Calculated properties

The recoil ejection of C from the surface of bare TiC(100) (kick along the outward normal to the C atom, which has 5 C-Ti bonds to the surface and is outermost, 0.75 nm² cell at 0 K, one trajectory after a recoil of 9.722 eV) was studied in r²SCAN molecular dynamics, where its backward pull on the C atom 4.38 fs into the trajectory equals 3.14 eV/Å, its backward pull on the C atom 9.17 fs into the trajectory equals 4.91 eV/Å, its backward pull on the C atom 13.88 fs into the trajectory equals 3.55 eV/Å, its backward pull on the C atom 20.71 fs into the trajectory equals 2.21 eV/Å, its backward pull on the C atom 28.97 fs into the trajectory equals 1.73 eV/Å and its backward pull on the C atom 37.34 fs into the trajectory equals 1.27 eV/Å.
Within r²SCAN molecular dynamics, the recoil ejection of C from the surface of bare 4H-SiC(11-20) (kick along the outward normal to the C atom, which has 3 C-Si bonds to the surface and is outermost, 1.07 nm² cell at 0 K, one trajectory after a recoil of 10.97 eV) is found to have a backward pull on the C atom 4.13 fs into the trajectory of 3.77 eV/Å, a backward pull on the C atom 8.68 fs into the trajectory of 5.44 eV/Å, a backward pull on the C atom 13.15 fs into the trajectory of 5.29 eV/Å, a backward pull on the C atom 19.85 fs into the trajectory of 2.29 eV/Å, a backward pull on the C atom 27.96 fs into the trajectory of 1.98 eV/Å and a backward pull on the C atom 39.42 fs into the trajectory of 1.26 eV/Å.